Simulation summary

Formula & Theory & Remark & Thermochemical threshold E_th(0 K) [eV] \\
\hline
gas-phase ion-pair formation e⁻ + InMe2(OAc) → InMe2⁺ + OAc⁻ + e⁻ & CCSD(T)//ωB97X-D3(BJ) & not checked against measurements & 7.31 \\
the gas-phase dissociative ionization e⁻ + SbH(tBu)2 → Sb(tBu)2⁺ + H + 2 e⁻ & PBE0-D3(BJ)//ωB97X-D3(BJ) & not checked against measurements & 9.66 \\
the gas-phase ion-pair formation e⁻ + Ta(CH2SiMe3)Cl4 → TaCl4⁻ + CH2SiMe3⁺ (rearranged) + e⁻ & PBE0-D3(BJ)//ωB97X-D3(BJ) & not checked against measurements; a ground state's spin is unsure & 7.18 \\
gas-phase ion-pair formation e⁻ + SeMe(NiPr2) → Se(NiPr2)⁺ + CH3⁻ + e⁻ & B2GP-PLYP-D3(BJ)//ωB97X-D3(BJ) & not checked against measurements & 9.27 \\